Simulation summary

Within r2SCAN meta-GGA, Zn₂Pt₂NiCoTi₂ in P4̄m2 (remark: metallic, and in good metals electrons carry most of the heat) is found to have a ratio of bulk to shear moduli (K/G) of 3.58, a longitudinal acoustic velocity of 4.81 km/s, a vt of 2.17 km/s, an average elastic wave velocity vm of 2.45 km/s, a Debye temperature of 304 K and a κph,min of 0.89 W/mK.

SmTlGeBr₆ in P312 was studied in r²SCAN+rVV10, where its atomic volume equals 35.2 Å^3/atom.

Ni₅CrAs in P4/mmm was studied in r2SCAN meta-GGA, where its imaginary part of the interband dielectric function at 3 eV equals 14 and its imaginary part of the interband dielectric function at 5 eV equals 7.4.

Y2NiPt3Ga4 in P-4m2 was studied in r2SCAN meta-GGA, where its density ρ equals 10.2 g/cm^3.